Computed values

r2SCAN+rVV10 run on TlBr [P42/nmc] finished: crystal density = 6.95 g/cm^3, formation energy ΔE_cp relative to the most competing phases = 32 meV/atom, cohesive energy (E_coh) = 2.84 eV atom⁻¹ [measured: TlBr (Pm-3m): density 7.56 g/cm³ (300 K), cohesive energy 2.4 eV per atom]
r²SCAN run on HgFeF5 [Immm] finished: crystal density = 5.52 g/cm^3, formation energy ΔE_cp relative to the most competing phases = 35 meV/atom, cohesive energy (E_coh) = 3.51 eV atom⁻¹
r2SCAN+rVV10 run on LiGeP [P63mc] finished: crystal density = 3.29 g/cm^3, formation energy ΔE_cp relative to the most competing phases = 57 meV/atom, cohesive energy (E_coh) = 3.43 eV atom⁻¹
rev-vdW-DF2 run on P2H3I3 [Cm] finished: crystal density = 3.75 g/cm^3
r²SCAN run on BaB2O3F2 [P63cm] finished: crystal density = 4.67 g/cm^3, formation energy ΔE_cp relative to the most competing phases = 16 meV/atom, cohesive energy (E_coh) = 6.24 eV atom⁻¹
r²SCAN run on AuCrS2 [R-3m] finished: crystal density = 6.74 g/cm^3, formation energy ΔE_cp relative to the most competing phases = -62 meV/atom, cohesive energy (E_coh) = 3.96 eV atom⁻¹
r²SCAN run on CaPb2TeO6 [R-3] finished: crystal density = 7.84 g/cm^3, formation energy ΔE_cp relative to the most competing phases = 6 meV/atom, cohesive energy (E_coh) = 4.43 eV atom⁻¹ [measured: CaPb2TeO6 (monoclinic): density 7.888 g/cm³ (X-ray density)]
r²SCAN run on Ti3Hg2Cd3B4 [P-6m2] finished: crystal density = 8.82 g/cm^3, formation energy ΔE_cp relative to the most competing phases = 35 meV/atom, cohesive energy (E_coh) = 4.12 eV atom⁻¹, density of states at the Fermi level = 0.33 per eV per atom
r²SCAN run on ScMgPd [P-62m] finished: crystal density = 5.07 g/cm^3, formation energy ΔE_cp relative to the most competing phases = 10 meV/atom, cohesive energy (E_coh) = 3.89 eV atom⁻¹, density of states at the Fermi level = 0.84 per eV per atom
r²SCAN run on Pd2GaSb [Pmn21] finished: crystal density = 9.40 g/cm^3, formation energy ΔE_cp relative to the most competing phases = 35 meV/atom, cohesive energy (E_coh) = 3.90 eV atom⁻¹, density of states at the Fermi level = 0.27 per eV per atom
PBE run on EuIrSi3 [I4mm] finished: crystal density = 8.00 g/cm^3, formation energy ΔE_cp relative to the most competing phases = -54 meV/atom, cohesive energy (E_coh) = 5.33 eV atom⁻¹, density of states at the Fermi level = 0.52 per eV per atom
r2SCAN+U run on Li2VO2F [P-3m1] finished: crystal density = 3.70 g/cm^3, formation energy ΔE_cp relative to the most competing phases = 4 meV/atom